{"compound": "GaAl3N3As", "space_group": "P3m1, trigonal", "system": "(11-20) surface plane, 6.5 Å thin film", "method": "HSE03+SOC", "E_vac − E_VBM [eV]": 4.89}